## (101) surface of α-cristobalite SiO2 with a single-silanol density of 4.9 nm⁻², etch step (*O)3SiF + HCl(g) + H2O(g) → (*O)2SiClF + *OH + H2O(g) (HCl breaking the Si-O back bond, with H2O as the proton's relay), computational cell spanning 1.63 nm² in the surface plane
r2SCAN+rVV10 results
theoretical initial thin-slab band gap including surface states: 6.68 eV
theoretical HOMO–LUMO gap of the thin slab after the step (including surface states, any gaseous product removed): 6.45 eV

## amorphous Si3N4 surface terminated with 4.3 NH2 and 4.3 NH per nm², etch step (*N)2(*NH)SiF + HF(g) + H2O(g) → (*N)(*NH)SiF2 + *NH + H2O(g) (HF breaking the Si-N back bond (to *N), with H2O as the proton's relay), cleavage of the 1.78 Å bond of the Si initially coordinated by F at 1.61 Å and N at 1.70, 1.78 and 1.82 Å, cell area 1.16 nm²
HSE06-D3(BJ)//r2SCAN+rVV10 results
remark: one patch of a glass that a learned potential made; one site of one small amorphous model; the surface is metastable, as it has a lower form
theoretical initial thin-slab band gap including surface states: 4.58 eV
highest occupied level of the slab relative to the vacuum level before reaction: -5.38 eV
pre-reaction lowest unoccupied energy level of the slab with respect to vacuum: -0.80 eV

## H-covered Ge(111) with one adatom bound to each topmost Ge, etch step (*Ge)3GeH + CF2(g) → (*Ge)2GeH-CF2-*Ge (CF2 inserting into the Ge-Ge back bond), computational cell spanning 1.25 nm² in the surface plane
HSE06-D3(BJ)//r2SCAN+rVV10 results
remark: its k-points omit Γ, so the gap may be too wide
theoretical initial thin-slab band gap including surface states: 1.82 eV
highest occupied level of the slab relative to the vacuum level before reaction: -4.86 eV
pre-reaction lowest unoccupied energy level of the slab with respect to vacuum: -3.04 eV
theoretical thin-slab bandgap (transition state, surface states included): 1.55 eV
theoretical E_gap (thin slab, incl. surface states, products adsorbed): 1.90 eV

## silicon (100) surface in the 2×1 reconstruction with one chlorine atom at each end of every dimer, etch step (*Si)2(*SiCl)CCl + HCl(g) → (*Si)(*SiCl)CHCl + *SiCl (HCl breaking the C-Si back bond; C in place of the reacting Si atom), computational cell spanning 1.18 nm² in the surface plane
HSE06-D3(BJ)//r2SCAN+rVV10 results
remark: its k-points omit Γ, so the gap may be too wide
theoretical initial thin-slab band gap including surface states: 1.91 eV
highest occupied level of the slab relative to the vacuum level before reaction: -6.53 eV
pre-reaction lowest unoccupied energy level of the slab with respect to vacuum: -4.62 eV
theoretical thin-slab bandgap (transition state, surface states included): 1.86 eV
theoretical E_gap (thin slab, incl. surface states, products adsorbed): 2.04 eV

## (10-10) surface of AlN with one NH2 group on each outermost aluminum atom and one hydrogen atom on each outermost nitrogen atom, reaction N-AlMe2* + NH2 → N-AlMe(CH2)* + NH3 (hydrogen abstraction by a radical; following N-H* + AlMe3 → N-AlMe2* + CH4; the grafted Al is bonded to one N and one NH2 of the surface), calculated in a cell of 0.93 square nanometers
HSE06-D3(BJ)//r2SCAN+rVV10 results
theoretical band gap of the thin slab before the reaction step (surface states included): 4.93 eV
highest occupied level of the slab relative to the vacuum level before the reaction: -6.18 eV
lowest unoccupied energy level of the starting slab with respect to vacuum: -1.25 eV
theoretical electronic gap of the thin slab model with its surface states in the TS structure: 3.06 eV
theoretical post-reaction bandgap of the thin slab with surface states included and any volatile product desorbed: 3.61 eV
E_HOMO (slab, vs. vacuum, after reaction, any gas product removed): -5.82 eV

## H-covered Si0.5Ge0.5(100) surface (2×1, 1 H on each dimer atom), etch step (*Ge)(*GeH)(*Si)SiH + HCl(g) → (*Ge)(*GeH)SiHCl + *SiH (HCl breaking the Si-Si back bond), silicon atom with starting bonds of 1.49 Å to hydrogen, 2.36 Å to silicon and 2.40 and 2.45 Å to germanium, losing the 2.36 Å bond, 1.22 nm² simulation cell
HSE06-D3(BJ)//r2SCAN+rVV10 results
remark: its k-points omit Γ, so the gap may be too wide; one random arrangement of the alloy
theoretical initial thin-slab band gap including surface states: 2.07 eV
highest occupied level of the slab relative to the vacuum level before reaction: -5.27 eV
pre-reaction lowest unoccupied energy level of the slab with respect to vacuum: -3.20 eV
theoretical HOMO–LUMO gap of the thin slab after the step (including surface states, any gaseous product removed): 2.17 eV
highest occupied eigenvalue of the reacted slab, referenced to the vacuum level, with no gas-phase products present: -5.48 eV
lowest unoccupied eigenvalue of the reacted slab, referenced to the vacuum level, with no gas-phase products present: -3.31 eV